DFT results

According to transition-state theory on r2SCAN+rVV10, the reaction (O)2SiHCl* + H2O → (O)2SiH(OH)* + HCl (co-reactant's ligand exchange; following O-H* + SiHCl3 → O-SiHCl2* + HCl and then O-H* + O-SiHCl2* → (O)2SiHCl* + HCl; the grafted Si is bonded to two O of the surface) on amorphous SiO<sub>2</sub> surface with 4.1 OH groups per square nanometer (1.45 nm² supercell) (remark: this method missed its lab check on barriers; one patch of a glass that a learned potential made; the saddle may be that of another motion) has a base-10 logarithm of the forward reaction rate constant (s⁻¹) from the adsorbed complex at 300 °C of 3.3 and a base-10 logarithm of the forward reaction rate constant (s⁻¹) from the adsorbed complex at 400 °C of 4.3.
At the transition-state theory on r2SCAN+rVV10 level, the reaction N-H* + SiHCl3 → N-SiHCl2* + HCl (first ligand exchange) on β-Si<sub>3</sub>N<sub>4</sub>(0001) surface with 6.0 NH<sub>2</sub>/nm² and 6.0 NH/nm² (1.50 nm² surface cell) (remark: this method missed its lab check on barriers; a lower path may exist) shows a log10 of the surface reaction rate constant in s⁻¹, starting from the adsorbed state, at 100 °C of 8.1 and a log10 of the surface reaction rate constant in s⁻¹, starting from the adsorbed state, at 200 °C of 8.9.
According to transition-state theory on HSE06-D3(BJ)//r2SCAN+rVV10, the reaction W(CO)6 → W(CO)5* + CO (neutral ligand's displacement) on hydroxylated α-Al2O3(0001), with 15.3 bridging OH per nm² (1.37 nm² cell) (remark: not checked against measurements; a lower path may exist) has a log10 of the surface reaction rate constant in s⁻¹, starting from the adsorbed state, at 300 °C of -0.5 and a log10 of the surface reaction rate constant in s⁻¹, starting from the adsorbed state, at 400 °C of 1.5.
According to transition-state theory on r2SCAN+rVV10, the reaction Si-H* + SiH3(NiPr2) → Si-NiPr2* + SiH4 (ligand's swap with surface hydrogen) on 2×1-reconstructed Si(100) surface with each dimer atom capped by a single hydrogen atom (1.18 nm² supercell) (remark: not checked against measurements; a higher saddle may lie on the way) has a base-10 logarithm of the forward reaction rate constant (s⁻¹) from the adsorbed complex at 100 °C of -10.0, a base-10 logarithm of the forward reaction rate constant (s⁻¹) from the adsorbed complex at 200 °C of -5.3, a base-10 logarithm of the forward reaction rate constant (s⁻¹) from the adsorbed complex at 300 °C of -2.2 and a base-10 logarithm of the forward reaction rate constant (s⁻¹) from the adsorbed complex at 400 °C of -0.1.
According to transition-state theory on r2SCAN+rVV10, the reaction CH3* → CH2* + H* (decomposition of an adsorbed fragment; the group's H moves to a surface Ge atom that is bonded to its site, and its C atom bonds to a surface Ge atom that is bonded to its site) at neighbouring atoms of two dimers in one row (Ge-CH3 and Ge-H) on otherwise unpassivated Ge(001)-(2×1) (2.56 nm² surface cell) (remark: this method missed its lab check on barriers) has a log10 of the rate coefficient for crossing the barrier, in s⁻¹, at 300 °C of -2.8, a log10 of the rate coefficient for crossing the barrier, in s⁻¹, at 400 °C of -0.6 and a log10 of the rate coefficient for crossing the barrier, in s⁻¹, at 500 °C of 1.1.